Calculated properties

N substituting for Se in monoclinic Cu$_{2}$Al$_{2}$Se$_{3}$S [C2, monoclinic] (site 4c at 0.25 0.73 0.75) was studied in r2SCAN with HSE06 band edges (remark: further charges may be stable), where its ZPL energy for electron capture by the 0 charge state equals 1.96 eV, its Franck–Condon relaxation energy on electron trapping by the 0 charge state equals 0.14 eV, its luminescence peak if a centre of charge 0 captures an electron radiatively equals 1.82 eV and its free-to-bound emission linewidth at 300 K (electron capture in charge state 0) equals 0.20 eV.
Within r2SCAN with HSE06 band edges, Mo substituting for As in monoclinic BaZn$_{2}$(AsO$_{4}$)$_{2}$ [P2$_{1}$/c, monoclinic] (site 4e at 0.45 0.7 0.07) is found to have a no-phonon line energy for hole trapping by the defect in charge state 0 of 4.27 eV, a Franck-Condon shift d$_{FC}$ for capture of a hole by a center of charge 0 of 1.12 eV, a mean phonon energy of the q → q + 1 hole-capture transition with q = 0 of 78 meV, a Huang–Rhys factor S (lower bound, hole capture, q = 0) of 14.4, a classical activation energy for non-radiative capture of a hole by the defect with charge 0 of 2.21 eV and a PL peak position for radiative hole capture by the 0 charge state of 3.15 eV.